{"compound": "OCH3-functionalized α-cristobalite SiO2(101) (4.9 groups/nm²)", "system": "Cl atom (bonded to C of the surface) of reacted SiCl4 (split into Cl3Si (on O) and CH3Cl (with CH3 from the slab, with no bond to the surface)), at a coverage of 0.61/nm²", "method": "r2SCAN+rVV10", "remark": "other products may be lower", "Cl–C bond length to the surface [Å]": 1.79, "height h above the top non-H atom of the adsorbate-free slab [Å]": 1.0}
{"compound": "Cl–Si(100)(2×1) with one Si–Cl bond per dimer atom", "system": "surface Cl atom (bonded to C of the adsorbate; 2.0 Å above the adsorbate-free surface's top heavy atom) beside reacted C2H2 (turned into C2H2Cl (with Cl from the slab, on Si)), at a coverage of 0.85/nm²", "method": "r2SCAN+rVV10", "remark": "other products may be lower", "Cl–C bond length to the adsorbate [Å]": 1.72}